Simulation summary

BaSrFe2O6 in Fm-3m | r2SCAN meta-GGA | formation energy -2.2 eV per atom
Hf1 Hg1 Ti1 in P4/nmm | HSE06 hybrid DFT | formation energy 0.0 eV per atom